First-principles data

SbOSe in C2/m was studied in r2SCAN+rVV10, where its cell volume per atom equals 23 Å³/atom.